Computed values

formula	case	method	remark	infrared intensity gained (per cell, as that of one line of the same height) [km/mol]
otherwise H-covered Ge(110)	gain peak (mostly the antisymmetric deformation of CH3 bonded to Si) in the infrared difference spectrum (after less before, reacting groups only, field normal to the surface, 20 cm-1 line width) of the step SiH3CH3(g) → SiH2CH3* + H* (at two bonded surface atoms (bare Ge and bare Ge)), 1.4 nm² cell	r2SCAN+rVV10	not checked against measurements; the product may have lower forms	1.1
H–Si(100)(2×1) with one Si–H bond per dimer atom	gain peak (mostly the symmetric C-H stretch of CH3 bonded to O) in the infrared difference spectrum (after less before, reacting groups only, field normal to the surface, 20 cm-1 line width) of the step Si-H* + Hf(OMe)4 → Si-Hf(OMe)3* + MeOH, in-plane cell area of 1.2 nm²	r2SCAN+rVV10	not checked against measurements; the product may have lower forms	49